formula & symmetry & functional & remark & computed excess of the least direct gap over the band gap in mBJ [eV] \\
\hline
cristobalite-type phosphorus oxynitride & I2_12_12_1, orthorhombic & mBJ & - & 0.43 \\
BaMg5Ge3 & Pnma, orthorhombic & mBJ & - & 0.00 \\
K27Li5Si32 & P1, triclinic & mBJ & - & 0.05 \\
InGaN2 & P-4m2 & mBJ & - & 0.00 \\
CsDySe2 & R-3m, rhombohedral & mBJ & 4f levels left out & 0.64 \\
Ca3Mg2As2Te2 & R-3m, rhombohedral & mBJ & - & 0.84 \\